DFT results

| crystal | case | functional | remark | transition level above valence band of amorphous InGaZnO4 (+2/+1) [eV] | transition level above valence band of amorphous InGaZnO4 (+2/0) [eV] |
|---|---|---|---|---|---|
| an O vacancy near the interface of amorphous SiO2 on amorphous InGaZnO4 | 0.7 Å into the amorphous InGaZnO4 from interface 2 | HISS | one site in one model; one charge is only metastable; the glass itself may hold the carrier; includes a wider rearrangement of the stack; an unsure charge correction; a lower structure may be missing; the same calculation in HSE06 missed its lab check | 4.13 | 3.91 |